Calculated properties

r²SCAN+rVV10 run on Fm-3m BaF2 (110)/I-42d SiO2 (100) interface, coincidence cell 2 finished: shortest distance across the interface = 1.58 angstrom
r²SCAN+rVV10 run on phosphorene/HfNI vdW heterojunction finished: binding energy between the layers = 17.1 meV/Å², interlayer spacing = 3.64 angstrom, interface dipole = 0.125 eV
r²SCAN+rVV10 run on Fm-3m LaTe(100) on Fm-3m LaMg3(111) finished: shortest distance across the interface = 2.88 angstrom
r²SCAN+rVV10 with HSE06 band edges run on Cmcm KCuO2 (010)/Fm-3m NaBr (100) finished: valence-band offset (KCuO2 minus NaBr) = 2.24 eV, conduction-band offset (KCuO2 minus NaBr) = -0.155 eV